Simulation summary

Crystal  Space group  Theory  Remark  Result
IrTc  #187  DFT (r2SCAN)  -  V/N 14.1 Å3/atom
AlCo₂Hf₂  #71  DFT (r2SCAN)  -  average Bader volume of Hf 14.6 Å3; average Bader volume of Co 19.6 Å3; average Bader volume of Al 9.1 Å3
TlNa₂KF₆  #146  r2SCAN shifted to the HSE06 gap  -  photon energy hν at the 1 per micron onset of direct absorption 5.85 eV; calculated blueshift of the absorption onset from the bandgap 0.39 eV; photon energy hν at the 10 per micron onset of direct absorption 6.23 eV; coefficient of direct absorption for 589 nm light 0.00 per μm; ideal solar cell efficiency for a 0.5 μm thick absorber with direct absorption only 0.0 %
Ga₅FeSc₃  #38  DFT (r2SCAN)  -  m(Fe) 2.38 μ_B
Zn₂NiHf  #63  DFT (r2SCAN)  -  perceptual lightness L* 75; a* coordinate in CIELAB color space 4; b* 6; chroma C* 7
Y₃P₂S  #71  DFT (r2SCAN)  -  bare Drude plasma energy 4.45 eV; smallest principal Drude plasma energy ħω_p 4.37 eV; lowest bulk plasmon energy 1.49 eV; spectral width of the transmission window above the plasmon 0.42 eV; opaque-surface solar absorptance α_sol 57 %; VLT (10 nm film) 63 %
In₂Zn₂Sr₃Ge₄  #164  DFT (r2SCAN)  -  average Bader volume of Sr 20.1 Å3; average Bader volume of Zn 21.2 Å3; average Bader volume of In 24.5 Å3; average Bader volume of Ge 32.0 Å3
GeTeSe  #12  r2SCAN+rVV10  -  Ge–Se nearest-neighbor distance 2.41 angstrom; Ge–Te nearest-neighbor distance 2.62 angstrom
EuSiN₂  #122  hybrid DFT (HSE06)  -  calculated lowest direct bandgap 2.75 eV
Pd₄La₄Sr  #87  DFT (r2SCAN)  metallic, and in good metals electrons carry most of the heat  ratio of bulk to shear moduli (K/G) 2.73; longitudinal acoustic velocity 3.16 km/s; transverse wave speed c_T 1.57 km/s; Debye velocity 1.76 km/s; Debye temperature θ_D 167 K; minimum lattice contribution to the thermal conductivity 0.35 W/(m K)
Sr2MgAg2  C2/m  DFT (r2SCAN)  -  V/N 29.9 Å3/atom
Al₉Zn₂Sr₃  #71  DFT (r2SCAN)  -  Im ε_inter at ħω = 0.5 eV 95; Im ε_inter at ħω = 0.75 eV 52; Im ε_inter at ħω = 1 eV 36; Im ε_inter at ħω = 1.25 eV 29; Im ε_inter at ħω = 1.5 eV 26; Im ε_inter at ħω = 2 eV 28
ZnPb₂O₂Cl₂  #12  r2SCAN+rVV10  -  effective mass of holes in the b direction 0.84 m₀; hole effective mass at 15° from the normal to the bc plane 1.2 m₀; effective mass of holes at 15° to the c-axis 1.9 m₀
quadruple perovskite Mn₄Cu₃PrO₁₂  -  r2SCAN+U  -  plasma frequency 2.04 eV; rms electron group velocity at E_F 3.38 ×10⁵ m/s; product of electrical resistivity ρ and carrier mean free path λ 42.6 ×10⁻¹⁶ Ω m²; spin polarization of the current 100 %
Y2CuZn2  C2/m  DFT (r2SCAN)  -  Im ε_inter at ħω = 3 eV 7.1; Im ε_inter at ħω = 5 eV 4.9
Ce₄LiGe₄  #62  DFT (r2SCAN)  -  calculated band-gap energy 0.00 eV
BiAlRhO6  P-31c  DFT (r2SCAN)  -  V/N 11.0 Å3/atom
In₄AgPd₂Rh  #166  DFT (r2SCAN)  -  spectral width of the hyperbolic regime 0.00 eV; mean imaginary dielectric constant ε₂ due to interband transitions at wavelengths of 800 to 2500 nm 18
InIrY  #189  DFT (r2SCAN)  -  spectral width of the hyperbolic regime 0.00 eV; mean imaginary dielectric constant ε₂ due to interband transitions at wavelengths of 800 to 2500 nm 44
Ir₂NiZr  #123  DFT (r2SCAN)  -  N(E_F) 0.70 per eV per atom
K2Mn3Br2Cl6  R-3m  r2SCAN+U+rVV10  -  E_form -1.75 eV atom⁻¹
BaCoTeO5  C2/c  r2SCAN+U shifted to the HSE06 gap  -  refractive index n for 589 nm light polarised at 21° to the c axis 1.93; refractive index at 589 nm in a direction 43° from the a axis 1.98; refractive index at 589 nm for light polarized along b 2.00
Rh₃TlNa₄O₈  #166  DFT (r2SCAN)  -  Tl 6s electron count per atom (filled states) 0.9; centre of gravity of the occupied Tl 6s states with respect to the top of the valence band -5.90 eV; Tl 6p electron count per atom (filled states) 0.7; centre of gravity of the occupied Tl 6p states with respect to the top of the valence band -4.78 eV; Rh 4d electron count per atom (filled states) 7.3; centre of gravity of the occupied Rh 4d states with respect to the top of the valence band -2.24 eV
Cr₂Cs₃I₉  #194  hybrid DFT (HSE06)  -  calculated band-gap energy 1.78 eV